According to hybrid DFT (HSE06), Sn2Cu6SiS9 (space group C2, no. 5) has a calculated lowest direct bandgap of 0.98 eV and a calculated band gap in the presence of spin-orbit coupling of 0.98 eV.
At the hybrid DFT (HSE06) level, the sodium aluminum telluride Na3AlTe3 (space group Pnma, no. 62) shows a calculated lowest direct bandgap of 1.89 eV and a calculated band gap in the presence of spin-orbit coupling of 1.86 eV.